Computed values

| Compound | System | Functional | Remark | Result |
|---|---|---|---|---|
| α-cristobalite SiO2(101) with 4.9 single silanols per nm² | band of the Si-I stretch of I bonded to Si (mixed with the skeletal bend at SiH2 bonded to I and O; one mode per cell) at the reacting site after the step O-H* + SiH2I2 → O-SiH2I* + HI, 1.6 nm² cell | r2SCAN+rVV10 | the product may have lower forms; less sure, as it couples to atoms that were held | contribution of the assigned motion to the band 58 % |
| dissociation of adsorbed Ru(CH3C(O)CHC(CH2)O)(acac) into Ru(acac)* and CH3C(O)CHC(CH2)O* on Ru(10-11) | acac: acetylacetonate | harmonic transition-state theory on optB88-vdW//rev-vdW-DF2 | the same calculation in rev-vdW-DF2 missed its lab check on barriers; close to its periodic image, so may depend on the cell's size | base-10 logarithm of the per-site reverse rate constant in s⁻¹ at 300 °C and unit coverages -2.7 |